Within PET-OMat-S (machine-learned potential), a W-for-Nb substitution in Hf2Ta3NbN6 in P-6m2 (1 in 4) is found to have a substitution energy of 2.04 eV. Within r²SCAN, a Sc-for-Ti substitution in TiNbGe4 in C2 (1 in 5) (remark: doubtful: it includes the strain energy of another functional's geometry) is found to have a substitution energy of -0.73 eV. An Ag-for-Rh substitution in Ru5Rh in Pmm2 (12.5% Ag) was studied in GGA-PBE, where its mean density of states in a window of roughly ±0.4 eV centred on E_F equals 0.940 states/eV per atom. Within GGA-PBEsol, the (001) surface of LuTaO4 (lutetium orthotantalate) in P2/c (5.2 Å film) is found to have an electron affinity (EA) of 3.63 eV. Within r²SCAN, a HfTa2C3(010) slab in Immm (9.0 Å film) is found to have a work function of 3.32 eV. Mn substituting for Bi (site 1 of 3) in a sheet of Bi3SbTe6 (1 in 6) was studied in GGA-PBE, where its total magnetization of the cell equals 4 μ_B and its maximum atom-resolved spin moment equals 3.797 μ_B. Within vdW-DF-C09, the (110) surface of RbAu (rubidium auride) in Pm-3m (17.8 Å film) is found to have an ionization energy of 2.16 eV. a LaBi2(110) slab in Cmce (6.9 Å film) was studied in GGA-PBEsol (remark: doubtful), where its mean density of states in a window of roughly ±0.2 eV centred on E_F equals 0.417 states/eV per atom.